Calculated properties

r2SCAN meta-GGA run on MoN (molybdenum mononitride) (space group Pnma), Ar interstitial defect (Arᵢ), lowest-energy site, Ar kicks out N and occupies its site, Ar coordinated by 6 Mo and 9 N, host N displaced off-lattice finished: d_min(Ar-Mo) = 2.42 Å, d_min(Ar-N) = 2.66 Å, distance from Ar to the nearest ideal N lattice site (vacant) = 0.03 Å